DFT results

At the GLLB-SC level, FeSi2 (space group Cmce) (-1% biaxial strain in the (010) plane) shows an effective mass of electrons of 3.61 mₑ.
At the PBEsol level, rhombohedral GdOH (space group #166) (+3% biaxial strain in the (0001) plane, other dimensions held) (remark: doubtful) shows an effective mass of electrons of 8.63 mₑ.
According to HSE06, rhombohedral barium lanthanum tantalum oxide (Ba2LaTaO6) (space group #148) (+1.5% uniaxial strain along [1-100], other dimensions held) (remark: doubtful) has an effective mass of electrons of 0.74 mₑ.
According to r²SCAN, monoclinic Pb3STeSe (space group #12) (remark: doubtful) has an effective mass of electrons of 0.16 mₑ.
At the r²SCAN level, orthorhombic InGa4P2As3 (space group #44) (-2% uniaxial strain along [010]) shows an effective mass of electrons of 0.07 mₑ.
According to r²SCAN+D3(BJ), orthorhombic C6H10N2O4 (space group #72) (at 4 GPa) has an effective mass of electrons of 2.92 mₑ.
According to LAK, monoclinic tin tantalum oxide (Sn2Ta2O7) (space group #12) has an effective mass of electrons of 1.16 mₑ.
At the r²SCAN+D3(BJ) level, monoclinic C2H6Hg2O6S2 (space group #15) (at 4.5 GPa) shows an effective mass of electrons of 0.68 mₑ.
At the rVV10 level, triclinic C2H18CdN2O12S2 (space group #2) (at 1.5 GPa) shows an effective mass of electrons of 0.81 mₑ.
At the PBEsol level, monoclinic hafnium tungsten oxide (HfWO5) (space group #6) (-1% biaxial strain in the (001) plane) (remark: doubtful) shows an effective mass of electrons of 0.99 mₑ.
At the GLLB-SC level, tetragonal sodium niobium tungsten oxide (NaNbWO6) (space group #113) (+1% biaxial strain in the (001) plane) (remark: doubtful) shows an effective mass of electrons of 2.45 mₑ.
According to sX-LDA, C18H18Br2N2O2 (space group P-1) (remark: doubtful) has an effective mass of electrons of 2.31 mₑ.
According to rVV10, triclinic C6H4ClN3 (space group #2) (at 1 GPa) has an effective mass of electrons of 3.36 mₑ.
At the vdW-DF-cx level, trigonal strontium magnesium hydride (Sr2MgH6) (space group #164) (+2% uniaxial strain along [11-20], other dimensions held) (remark: doubtful) shows an effective mass of electrons of 0.40 mₑ.
According to PBEsol+D3, 3R-CuInO2 (+2.25% shear strain between [0001] and [11-20]) (remark: doubtful: the gap is so narrow that the bands may be inverted) has an effective mass of electrons of 0.45 mₑ.
At the AK13 level, monoclinic C30H18 (space group #15) shows an effective mass of electrons of 2.11 mₑ.
According to LDA, cubic BAs (space group #216) has an effective mass of electrons of 0.29 mₑ.
At the LDA level, ScSb3Se4Te2 (space group Cm) shows an effective mass of electrons of 0.29 mₑ.
At the r²SCAN level, KSbSeTe (space group R3m) shows an effective mass of electrons of 0.18 mₑ.
According to LDA, tetragonal Ba2Sr2Se3Te (space group #139) (at 4 GPa) has an effective mass of electrons of 0.33 mₑ.
According to PBEsol, trigonal Cd2Mg6S5Te3 (space group #156) has an effective mass of electrons of 0.21 mₑ.
At the SCAN level, monoclinic Cu4Al2InBS8 (space group #5) (-0.5% biaxial strain in the (001) plane) shows an effective mass of electrons of 0.26 mₑ.
According to rev-vdW-DF2, triclinic N (space group #2) (+1.5% uniaxial strain along [010]) has an effective mass of electrons of 1.35 mₑ.
At the mBJ level, rhombohedral SrZnGe2O6 (space group #148) shows an effective mass of electrons of 0.51 mₑ.